Computed values

[SevenNet-0 (machine-learned potential)] Zr2CN (P4/mmm): elastic tensor component C44 = 103.4 GPa, Poisson's ratio (Hill) = 0.278, longitudinal wave velocity of the polycrystalline aggregate = 7.737 km/s, transverse sound velocity v_t of the polycrystalline aggregate = 4.289 km/s, Debye temperature from elastic constants = 608.8 K
[PET-MAD-S 1.6 (machine-learned potential)] W2MoTi3Si3 (I4mm): elastic tensor component C44 = 59.25 GPa, Poisson's ratio (Hill) = 0.311, longitudinal wave velocity of the polycrystalline aggregate = 5.437 km/s, transverse sound velocity v_t of the polycrystalline aggregate = 2.849 km/s, Debye temperature from elastic constants = 384.9 K
[PET-OMAD-S (machine-learned potential)] ScInAlN3 (P3m1): elastic tensor component C44 = 103.3 GPa, Poisson's ratio (Hill) = 0.260, longitudinal wave velocity of the polycrystalline aggregate = 7.890 km/s, transverse sound velocity v_t of the polycrystalline aggregate = 4.494 km/s, Debye temperature from elastic constants = 675.7 K
[MACE-MPA-0 (machine-learned potential)] CuIn2GeO6 (P-6m2): elastic tensor component C44 = 71.17 GPa, Poisson's ratio (Hill) = 0.385, longitudinal wave velocity of the polycrystalline aggregate = 5.569 km/s, transverse sound velocity v_t of the polycrystalline aggregate = 2.406 km/s, Debye temperature from elastic constants = 352.3 K
[MACE-MPA-0+D3(BJ) (machine-learned potential)] ordered Sc0.4In0.2Al0.4N (R3m): elastic tensor component C44 = 125.5 GPa, Poisson's ratio (Hill) = 0.249, longitudinal wave velocity of the polycrystalline aggregate = 8.697 km/s, transverse sound velocity v_t of the polycrystalline aggregate = 5.029 km/s, Debye temperature from elastic constants = 762.7 K
[PET-MAD-S 1.6 (machine-learned potential)] ordered AlAs0.5Sb0.5 (P4/mmm): elastic tensor component C44 = 23.45 GPa, Poisson's ratio (Hill) = 0.300, longitudinal wave velocity of the polycrystalline aggregate = 4.920 km/s, transverse sound velocity v_t of the polycrystalline aggregate = 2.629 km/s, Debye temperature from elastic constants = 316.8 K
[PET-MAD-S 1.6 (machine-learned potential)] AuInS2 (P3m1): elastic tensor component C44 = 2.97 GPa, Poisson's ratio (Hill) = 0.409
[PET-MAD-S 1.6 (machine-learned potential)] Ga3AlAs2Bi2 (P3m1): elastic tensor component C44 = 25.93 GPa, Poisson's ratio (Hill) = 0.256, longitudinal wave velocity of the polycrystalline aggregate = 3.896 km/s, transverse sound velocity v_t of the polycrystalline aggregate = 2.231 km/s, Debye temperature from elastic constants = 245.0 K